{"compound": "Tl2GeBr4Cl2", "space_group": "Imm2", "method": "r2SCAN, on the structure from rev-vdW-DF2, of the electrons alone", "refractive index in r2SCAN": 2.156, "birefringence in r2SCAN": 0.022}
{"compound": "KCrTi2O6 (potassium chromium titanium oxide)", "space_group": "C2/m", "method": "r2SCAN+U", "energy of formation [eV/atom]": -2.9}
{"compound": "Li2AgAsSe4", "space_group": "I-42m", "method": "DFT (r2SCAN)", "computed band gap [eV]": 1.1}
{"compound": "NaTiS2 (sodium titanium sulfide)", "space_group": "R-3m", "system": "j: 0.0, double counting: fixed, kelvin: 600", "method": "PBEsol+DMFT at 600 K with J = 0 eV and a fixed double counting", "magnetic ions' share of the states at the poorer edge of the gap by DMFT, taken as 0 if there is no gap or a wide band sets it [%]": 0.0}
{"compound": "BeSn(BO3)2", "space_group": "R-3", "method": "DD-r2SCANH with spin-orbit coupling", "computed band gap [eV]": 7.4}
{"compound": "CaMg2N2", "space_group": "P-3m1", "method": "DFT (r2SCAN)", "density [g/cm³]": 2.97, "energy above competing phases [meV/atom]": -48, "cohesive energy [eV/atom]": 4.00}
{"compound": "natrochalcite-type NaCo2Mo2O10H3", "method": "r2SCAN+U", "net moment [μB/atom]": 0.0}
{"compound": "B2O3", "space_group": "Pc", "system": "temperature: 1200", "method": "PET-MAD corrected by r2SCAN, by classical dynamics at 300 K", "linear thermal expansion at 300 K in dynamics under a potential corrected by DFT [10⁻⁶/K]": 13.3}